Computed values

Q: What does r2SCAN give for a Ga dangling bond (backed by two As and one O) near the interface of Al2O3 on cation-terminated In0.5Ga0.5As(001) (0.5 Å into the In0.5Ga0.5As from interface 2, the lower cation-terminated (001) face of In0.5Ga0.5As against Al2O3, total charge -1, reaction: Ga-H → bare Ga + H in a nearby bond) (remark: one path at one site in one model; the bonds that change differ from those named; not checked against measurements)?
A: The energy of the initial state relative to the neutral passivated site alone and an electron at the conduction edge of In0.5Ga0.5As is 0.87 eV, the energy of the transition state relative to the neutral passivated site alone and an electron at the conduction edge of In0.5Ga0.5As is 2.14 eV and the energy of the final state relative to the neutral passivated site alone and an electron at the conduction edge of In0.5Ga0.5As is 1.72 eV.